## α-AlF3(01-12) at its fivefold site, ligand transfer F* + BBr3 → Br* + BFBr2, which hands Br to a top Al atom (originally bonded to 5 F), 1.92 nm² cell
r2SCAN+rVV10 results
remark: this method missed its lab check on barriers; a lower path may exist; the ligand ends on another atom
overall barrier (largest rise from any state to a later one, desorption included): 1.04 eV

## Rh (Fm$\bar{3}$m, #225), zirconium replacing rhodium at the 60-degree (1/2)⟨110⟩ dislocation, b = 1/2⟨110⟩, line direction ⟨110⟩, slip plane (111), defect spacing of 8.0 Å along the line
PBEsol results
remark: the same calculation in r2SCAN missed its lab check in other metals
binding energy to the dislocation (positive if they attract): 0.78 eV

## 3C-CSi (F$\bar{4}$3m, #216), $\mathrm{Te_{C}}$ center, charge state +2
PBEsol results
on-site force constant of Te (in any direction): 24.0 eV/Å²

## HCl_ad on the mixed Co–Si termination of CoSi(100) already covered by Si adatoms at an areal density of 16.2 nm⁻², cell cross-section 1.17 nm^2
r2SCAN+rVV10//rev-vdW-DF2 results
remark: the same calculation in rev-vdW-DF2 missed its lab check on clean surfaces; the surface itself rearranges; the layer rearranges into a lower form than its reference; the layer is metastable; the slab's lower magnetic state isn't used
adsorption energy (negative if bound): -0.78 eV

## gaseous SiFBrI2, name: bromofluorodiiodosilane
binary-encounter-Bethe (BEB) theory on Hartree-Fock orbitals with an ωB97M-V threshold results
remark: not checked against measurements
total electron-impact ionization cross section at 10 eV: 0.0323 Å²
total electron-impact ionization cross section at 12 eV: 0.934 Å²
total electron-impact ionization cross section at 15 eV: 3.69 Å²
total electron-impact ionization cross section at 20 eV: 7.84 Å²
total electron-impact ionization cross section at 30 eV: 12.9 Å²
total electron-impact ionization cross section at 50 eV: 16.3 Å²

## a free-standing (100) film of 8 cation layers cut from tetragonal (P42/nmc) HfO2, indexed on a 3.6 × 3.6 × 5.2 Å cell, 1×2 cell, bare
r2SCAN+rVV10 results
remark: not checked against measurements
energy of the crystal that it was cut from relative to the bulk monoclinic (P21/c) phase: 127.8 meV per cation

## the aqueous cleavage of the Ge-Ge bond of GeH(GeH3)2-GeH3 (a cluster model of germanium) by HF2⁻, 3 further explicit waters, etchant at 1 mol/L, an alternative to the lowest path found, direct path with no adduct
PBE0-D3(BJ)/SMD//B3LYP-D4 results
remark: this method missed its lab check; rough, as a constrained structure stands in for a saddle; ωB97M-V's barriers for Ge and SiGe are far above those from measured etch rates
Gibbs energy barrier at 25 °C (largest rise from the reactants or any minimum reached first): 168.3 kJ/mol

## gas-phase reaction MoOI3 → MoOI2 + I
a collision-limit estimate on PBE0-D3(BJ) with Lindemann falloff results
remark: not checked against measurements
log10 of an upper bound on the rate constant in s⁻¹ (300 °C, in 100 Pa of N2): -4.4

## AlN(10-10), with one OH on each top Al and one H on each top N, after replacing 2.2 OH per nm² by Cl, 0.93 nm^2 surface supercell
r2SCAN+rVV10 results
remark: the starting surface has a lower form
number of broken back bonds in the cell: 0.0

## a free-standing (010) film of 7 cation layers cut from θ (C2/m) Al2O3, indexed on a 11.8 × 2.9 × 5.6 Å cell, bare
r2SCAN+rVV10 results
remark: not checked against measurements; it may have no barrier to the lower form; only metastable
effective coordination number in cation layer 1 (counted from the surface, mean of both faces): 3.5
effective coordination number in cation layer 2 (counted from the surface, mean of both faces): 4.2
effective coordination number in cation layer 3 (counted from the surface, mean of both faces): 4.9
effective coordination number in cation layer 4 (counted from the surface, mean of both faces): 4.9

## amorphous SiO$_2$ surface with an OH density of 4.1 nm⁻², MoCl5 adsorbed on a full inhibitor layer of butyl(dimethylamino)dimethylsilane (bound by SiMe2(nBu)(NMe2) + H* → SiC6H15* + C2H7N; 2.1 per nm²), surface cell area 1.45 nm², p = 10 Pa
transition-state theory on rev-vdW-DF2//r2SCAN+rVV10 results
remark: not checked against measurements; one patch of a glass that a learned potential made; the slab has a lower form; with estimated vibrations
log10 of the equilibrium fractional coverage by the intact molecule, ignoring reactions (400 °C): -9.0

## reaction Mo(N(CH3)2)4(NH2)* → Mo(HN(CH3)2)(N(CH3)2)3(NH)* on Mo/N-terminated β-Mo2N(001)
r2SCAN+rVV10//rev-vdW-DF2 results
remark: the same calculation in rev-vdW-DF2 missed its lab check; may include the slab's own magnetism
activation barrier from the adsorbed reactant: 1.22 eV

## polar orthorhombic (Pca21) Hf0.5Zr0.5O2 with Sr on 3.12% of the cation sites and compensating vacancies on 1.56% of the O sites, (111) film at +1% biaxial strain, one quasi-random Zr16Hf15SrO63 cell, single domain, axis 1 the long one and 3 along the polarization as counted from fluorite
LDA results
remark: not checked against measurements
piezoelectric constant d33,f of a clamped film (along its normal): -1.40 pm/V

## AlMe2(OiPr) adsorbed on fluorinated β-Ga2O3(010), with 2.9 terminal F and 8.7 bridging F per nm², molecularly adsorbed at 0.73 per nm²
r2SCAN+rVV10 results
remark: not checked against measurements; counts from the monomer, though the vapour can be largely dimers; the surface is metastable, as it has a lower form; at best metastable, as a reacted form is lower in r2SCAN+rVV10; a bond of the surface opens
adsorption energy (negative if bound): -3.36 eV

## Te-substituted Si$_3$Ge (P-4m2, 2.08% of Si atoms replaced, dopant density 7.5×10²⁰ cm⁻³), ordered alloy, periodic array of neutral dopants, site beside 2 Si and 2 Ge, at the undoped r2SCAN lattice, site symmetry mm2, no spin-orbit coupling
r2SCAN results
remark: the same calculation in HSE06 missed its lab check; another form is close in energy, and other methods may prefer it; the sampled k-points may miss some valleys
optical effective mass (undoped host with as many electrons in jellium): 0.462 m_e
unscreened plasma energy (undoped host with as many electrons in jellium): 2.12 eV

## one Cl atom replacing one O atom in amorphous In-Ga-Zn oxide (In:Ga:Zn atomic ratio 2:3:1), averaged across sites
HSE06 (relaxed in HSE06) results
remark: a learned potential made the glass; not checked against measurements; some of its traps are shallow in r2SCAN, and may ionise in a larger cell
transition level below conduction band (+1/-1): -0.46 eV

## polar orthorhombic ZrO$_2$ (space group 29) with cation-site Ga at 6.25% and compensating O vacancies on 1.56% of the O sublattice, (111) thin film under 0% epitaxial strain, equal biaxial, one Zr$_{30}$Ga$_2$O$_{63}$ SQS supercell, single-domain, Cartesian 1 along the longest lattice vector of the polar cell, 3 along +P with fluorite as the zero of polarization
PBEsol results
remark: not checked against measurements
piezoelectric constant e33: -1.31 C/m²
piezoelectric constant e31: -1.10 C/m²
piezoelectric constant e32: -1.87 C/m²
piezoelectric constant e15: -0.22 C/m²
piezoelectric constant e24: 1.01 C/m²

## As dangling bond with one As, one Ga and one In back-bond near the Al$_2$O$_3$/As-terminated In$_{0.5}$Ga$_{0.5}$As(001) interface, 1.4 Å into the In0.5Ga0.5As from interface 2, the lower As-terminated (001) face of In0.5Ga0.5As against Al2O3, total charge 0, reaction: As• + NH3 → As-NH2 + H
HISS results
remark: one path at one site in one model; the bonds that change differ from those named; the released atom ends up bonded, not free; the products have a lower arrangement; not checked against measurements
energy of the final state relative to the neutral dangling bond alone and NH3 in the gas: -0.38 eV

## Br$_6$Rb$_2$Sb (Fm$\bar{3}$m, #225), crystal structure from r2SCAN
r2SCAN + spin-orbit coupling results
remark: without dispersion, so weakly bound layers or chains may lie too far apart
product ρλ of resistivity and mean free path (constant mean free path): 65.1 ×10⁻¹⁶ Ω m²

## reaction Mo((CH3)3CN)2(N(CH3)2)* → Mo((CH3)3CN)(N(CH3)2)* + (CH3)3CN* on Si-terminated tetragonal MoSi2(112)
rev-vdW-DF2 results
remark: a lower path, on which other bonds change too, may exist
Mo-N distance in the transition state (breaking bond): 3.22 Å
magnitude of the transition state's imaginary frequency (rigid slab): 44 cm-1
net Bader charge on the adsorbate in the transition state: -1.30 e
zero-point correction to the forward barrier: -0.06 eV

## a-Na$_2$Si$_2$O$_5$, reaction Na-O + H2O → Na-OH + H-O of one molecule with one Na-O bond, one scissile bond of 2.48 Å picked for a low-energy TS, attacked Na centre bearing 4 O, departing O bearing 1 Si and 3 Na at 96°, 120° and 121° to the scissile bond
r2SCAN on r2SCAN+rVV10 geometries results
remark: barely checked against measurements; a learned potential made the glass; other bonds change too; probably about 0.2 eV too low, to judge by coupled cluster on molecules; the search is unsure in glasses with a metal; leaves out any barrier to the bond's final parting
activation barrier (from the molecule's lowest state beside the bond): 0.53 eV

## amorphous InGaZnO4 of low density (5.53 g/cm³), In atom (with a share of the trapped electrons; neighbours O at 2.06 and 2.14 Å; nearest metal Zn at 2.56 Å; 2.48 Å from the defect) at an O vacancy holding one H (charge -1; as H on metal; the missing O was bonded to 2 In and 1 Ga; nearest metals Ga at 2.0 Å, In at 2.6 Å, In at 2.9 Å, Ga at 2.9 Å and Zn at 3.3 Å)
r2SCAN results
remark: not checked against measurements; a learned potential made the glass; metals trap two of the electrons, and in HSE06 such forms are almost never as stable as charge +1; without the cell's charged background, about 0.2 eV higher per unit of positive charge; with the core hole its sign may differ
initial-state In 1s binding-energy shift (relative to its element's mean in the defect-free film): 0.28 eV
initial-state In 1s binding-energy shift (relative to the same atom without the defect): 0.58 eV

## YRu3B2 (P6/mmm), r2SCAN structure
r2SCAN + spin-orbit coupling results
product ρλ of resistivity and mean free path (constant mean free path, along a): 13.4 ×10⁻¹⁶ Ω m²
product ρλ of resistivity and mean free path (constant mean free path, along c): 8.92 ×10⁻¹⁶ Ω m²
product ρλ of resistivity and mean free path (constant mean free path, from the conductivity's mean over directions): 11.5 ×10⁻¹⁶ Ω m²

## F at the asymmetric 61.9° grain boundary (1 -5 5)/(-7 -1 1) (Σ17) in fluorite CoSi2, lowest arrangement found, 3.96 solute atoms per nm²
RPBE results
remark: not checked against measurements; the solute changed the boundary's structure; a lower structure may exist
segregation energy from its most stable site in bulk CoSi2 (negative if bound) (mean per solute atom): -2.92 eV

## N on O's site in amorphous In-Zn oxide (In:Zn = 1:5)
HSE06 (relaxed in HSE06) results
remark: a learned potential made the glass; not checked against measurements, and a related check on crystals missed; the sites that gave a value needn't be typical
standard deviation over sites of the reaction energy of filling the O vacancy (from ½N2, charge 0 when empty and -1 when filled, Fermi level at the conduction band minimum): 0.39 eV
standard deviation over sites of the reaction energy of filling the O vacancy (from ½N2, charge +2 when empty and -1 when filled, Fermi level at the conduction band minimum): 0.71 eV

## amorphous In-Ga-Zn oxide (In:Ga:Zn = 5:1:6), Zn atom (bonded to 4 O; 3.31 Å from the defect) at interstitial H (charge +1; as a hydroxyl; nearest metals Zn at 2.5 Å, Zn at 2.6 Å, In at 2.7 Å, In at 3.0 Å and Zn at 3.3 Å)
LAK on r2SCAN geometries results
remark: such values missed their lab check; a learned potential made the glass
quadrupole coupling C_Q of ⁶⁷Zn: -20.7 MHz

## clean ruthenium (0001) versus OH-terminated amorphous HfO$_2$ (6.7 OH/nm²), initial uptake of bis(ethylcyclopentadienyl)ruthenium after the inhibitor 3-hexyne (100 Pa; a full layer wherever it stays), precursor partial pressure 10 Pa
transition-state theory on r2SCAN+rVV10 (no better than guessing on published processes) results
remark: this method missed its lab check on sticking probabilities; first steps on ideal surfaces, not a film's selectivity; one patch of a glass that a learned potential made; this approach missed its lab check on selectivity; uptake on Ru(0001) is rough
log10 of the uptake rate on Ru(0001) over that on HfO2 (250 °C): -1.6
log10 of the uptake rate on Ru(0001) over that on HfO2 (350 °C): -1.3

## slab model of the tetragonal ZrO$_2$ (001) surface (P42/nmc, free-standing, 5 cation layers), pristine surface, indexed using lattice parameters 3.6, 3.6 and 5.2 Å
r2SCAN+rVV10 results
remark: not checked against measurements
effective coordination number in cation layer 1 (counted from the surface, mean of both faces): 4.6
effective coordination number in cation layer 2 (counted from the surface, mean of both faces): 5.7
effective coordination number in cation layer 3 (counted from the surface, mean of both faces): 6.0

## reaction Al(N(CH$_3$)$_2$)3(g) + SiH$_4$(g) → Al(N(CH$_3$)$_2$)2(SiH$_3$)(g) + HN(CH$_3$)$_2$(g)
r2SCAN-D4//ωB97X-D3(BJ) results
remark: not checked against measurements
activation enthalpy at 298 K (from separated reactants, singlet path): 81.8 kJ/mol

## H-covered Ge(110) surface, apart from the reacting sites, reaction GeH2(g) → GeH2* (addition to dangling bonds; the Ge atom bridges the two sites) at two bonded surface atoms (bare Ge and bare Ge), periodic surface cell, 1.36 nm²
r2SCAN+rVV10 results
length of the new Ge-Ge bond in the product (shorter of two): 2.44 Å
length of the new Ge-Ge bond in the product (longer of two): 2.44 Å

## gaseous ZrCl4(PH3)⁺, doublet, cation of: tetrachloro(phosphine)zirconium
ωB97X-D3(BJ) results
shortest Zr-Cl distance (center to ligand): 2.276 Å
longest Zr-Cl distance (center to ligand): 2.375 Å
Zr-P distance: 3.091 Å
smallest Cl-Zr-Cl angle: 104 degrees
largest Cl-Zr-Cl angle: 114 degrees
smallest Cl-Zr-P angle: 59 degrees

## breakdown of CH$_2$NH$_2$ already adsorbed on nickel (111) into CH$_2$* and NH$_2$*
harmonic transition-state theory on rev-vdW-DF2 results
remark: this method missed its lab check on barriers
log10 of the forward rate constant in s⁻¹ (200 °C): 2.8
log10 of the forward rate constant in s⁻¹ (300 °C): 4.6
log10 of the forward rate constant in s⁻¹ (400 °C): 5.9
log10 of the backward rate constant in s⁻¹ (300 °C, per site at unit coverages): 2.4